DFT results

Compound  System  Method  Remark  Result
a-InGaZnO$_4$ (6.9 OH/nm²)  band of the symmetric W-O stretch of O bonded to Ga and W (mixed with the Ga-O stretch of O bonded to Ga and W; one mode per cell) at the reacting site after the step O-H* + O-WF5* → (O)2WF4* + HF (earlier: WF6 binds at O-H and loses F as HF), 1.2 nm² surface cell  r²SCAN+rVV10  not checked against measurements; one small patch, and a learned potential made the glass; the product may have lower forms  infrared intensity (per cell, field normal to the surface) 44 km/mol
hydroxylated α-cristobalite SiO$_2$(101) (single silanols, 4.9 OH/nm²)  band of the Si-O stretch of OH bonded to Si (mixed with the bend of OH bonded to Si; motion of the slab's own bonds; the higher in wavenumber of 2 such; one mode per cell) at the reacting site before the step O-SiMe3* + SiH2Cl2 → O-SiH2Cl* + SiMe3Cl (earlier: SiMe3(NMe2) binds at O-H and loses NMe2 as HNMe2), 1.6 nm² surface cell  GGA-PBEsol  not checked against measurements; rough, from few k-points  infrared intensity (per cell, summed over both in-plane directions) 39 km/mol
hydroxyl-covered (0001) face of alpha-Al$_2$O$_3$ with 15.3 bridged OH groups/nm²  band of the bend of OH bonded to two Al (mixed with the rock of CH3 bonded to Al; the 4th highest in wavenumber of 4 such; one mode per cell) at the reacting site after the step O-SiMe3* + AlMe3 → O-AlMe2* + SiMe4 (earlier: SiMe3(NMe2) binds at O-H and loses NMe2 as HNMe2), 1.4 nm² surface cell  GGA-PBEsol  not checked against measurements; the product may have lower forms; less sure, as it couples to atoms that were held  infrared intensity (per cell, field normal to the surface) 0.4 km/mol
NH$_2$/NH-terminated β-Si$_3$N$_4$(0001) (6.0 NH$_2$ nm⁻², 6.0 NH nm⁻²)  band of the N-H stretch of hydrogen-bonded NH2 bonded to Hf and Si (one mode per cell) at the reacting site before the step N-H* + N-HfCl3* → (N)2HfCl2* + HCl (earlier: HfCl4 binds at N-H and loses Cl as HCl), 1.5 nm² surface cell  GGA-PBEsol  not checked against measurements; rough, from few k-points  infrared intensity (per cell, summed over both in-plane directions) 180 km/mol
adsorbate-free Ge(100) with tilted dimers in a p(2×2) arrangement  band of the skeletal bend at Ge bonded to three Ge and N (one mode per cell) at the reacting site after the step Hf(NEtMe)4 → Hf(NEtMe)3* + NEtMe*, 1.3 nm² surface cell  r²SCAN+rVV10  not checked against measurements; the product may have lower forms  infrared intensity (per cell, field normal to the surface) 0.5 km/mol
(001) face of silicon (2×1 structure, rest of the surface covered with H)  band of the rock of GeH3 bonded to Ge (mixed with the rock of GeH3 bonded to Si; 2 modes per cell) at the reacting site after the step Ge2H6(g) → GeH3* + GeH3* (at the two atoms of one dimer (bare Si and bare Ge)), 2.4 nm² surface cell  rev-vdW-DF2  not checked against measurements; the product may have lower forms  infrared intensity (per cell, field normal to the surface) 0.2 km/mol